DFT results

Within DFT (r2SCAN), CaLa3Ir (space group P-1) is found to have a maximum ρλ over the transport axes of 39.7 ×10⁻¹⁶ Ω m² and a charge-current spin polarization Pj of -16 %.

Within DFT (r2SCAN), Al9Ir3Sc2 (space group C2/c) is found to have a maximum ρλ over the transport axes of 41.4 ×10⁻¹⁶ Ω m².

Hf5NiSn3 (space group P63/mcm) was studied in DFT (r2SCAN), where its maximum ρλ over the transport axes equals 28.3 ×10⁻¹⁶ Ω m².

AgCa2Ge (space group P4/mmm) was studied in DFT (r2SCAN), where its maximum ρλ over the transport axes equals 63.8 ×10⁻¹⁶ Ω m².

Within DFT (r2SCAN), Ca2RhIn3 (space group P63/mmc) is found to have a maximum ρλ over the transport axes of 22.6 ×10⁻¹⁶ Ω m².

Within DFT (r2SCAN), Bi2Hf6W (space group P-62m) is found to have a maximum ρλ over the transport axes of 43.3 ×10⁻¹⁶ Ω m².

Within DFT (r2SCAN), CuHfIrPt (space group Pmmm) is found to have a maximum ρλ over the transport axes of 34.3 ×10⁻¹⁶ Ω m².

Al3Y2Zn4 (space group Cmce) was studied in DFT (r2SCAN), where its maximum ρλ over the transport axes equals 30.5 ×10⁻¹⁶ Ω m².

Within DFT (r2SCAN), Co4GeY (space group Cmmm) is found to have a maximum ρλ over the transport axes of 19.9 ×10⁻¹⁶ Ω m².

Within DFT (r2SCAN), La4Cd3In (space group R-3m) is found to have a maximum ρλ over the transport axes of 21.2 ×10⁻¹⁶ Ω m² and a charge-current spin polarization Pj of -14 %.

Within DFT (r2SCAN), Rb10Au4S (space group R-3m) is found to have a maximum ρλ over the transport axes of 158 ×10⁻¹⁶ Ω m² and a charge-current spin polarization Pj of -7 %.

Pd5Se4 (space group P21/c) was studied in DFT (r2SCAN), where its maximum ρλ over the transport axes equals 30.2 ×10⁻¹⁶ Ω m².

Fe2PtRh (space group P4/mmm) was studied in DFT (r2SCAN), where its maximum ρλ over the transport axes equals 20.0 ×10⁻¹⁶ Ω m².

AgSn3Sr2 (space group Fmmm) was studied in DFT (r2SCAN), where its maximum ρλ over the transport axes equals 131 ×10⁻¹⁶ Ω m².

Sc4Mg3 (space group I4/mmm) was studied in DFT (r2SCAN), where its maximum ρλ over the transport axes equals 432 ×10⁻¹⁶ Ω m².

In3SnSe4 (space group I4/mmm) was studied in r2SCAN+rVV10, where its maximum ρλ over the transport axes equals 18.7 ×10⁻¹⁶ Ω m².

CoPtRh2 (space group P4/mmm) was studied in DFT (r2SCAN), where its maximum ρλ over the transport axes equals 6.87 ×10⁻¹⁶ Ω m² and its charge-current spin polarization Pj equals -3 %.

Within DFT (r2SCAN), Ga2In5Sn2 (space group C2/m) is found to have a maximum ρλ over the transport axes of 20.0 ×10⁻¹⁶ Ω m².

GeRh3Zr4 (space group Pm) was studied in DFT (r2SCAN), where its maximum ρλ over the transport axes equals 35.2 ×10⁻¹⁶ Ω m².

Within DFT (r2SCAN), Al3Pt2Zn (space group Pmc21) is found to have a maximum ρλ over the transport axes of 26.9 ×10⁻¹⁶ Ω m².

Within DFT (r2SCAN), LaNiPdSb2 (space group P4/nmm) is found to have a maximum ρλ over the transport axes of 38.9 ×10⁻¹⁶ Ω m².

Within DFT (r2SCAN), GaNSc2Zr (space group P4/mmm) is found to have a maximum ρλ over the transport axes of 17.0 ×10⁻¹⁶ Ω m².

Sc3ZrCo8 (space group R3m) was studied in DFT (r2SCAN), where its maximum ρλ over the transport axes equals 15.6 ×10⁻¹⁶ Ω m² and its charge-current spin polarization Pj equals 34 %.

Al3Fe8Sc (space group P3m1) was studied in DFT (r2SCAN), where its maximum ρλ over the transport axes equals 36.5 ×10⁻¹⁶ Ω m².